First-principles data

r2SCAN run on KGa3 (space group I-4m2, #119) finished: hole mass (in the ab plane) = 0.17 m_e, hole mass (along c) = 1.6 m_e
r2SCAN run on ScMnRhPt (space group F-43m, #216) finished: states at the Fermi level = 0.35 per eV per atom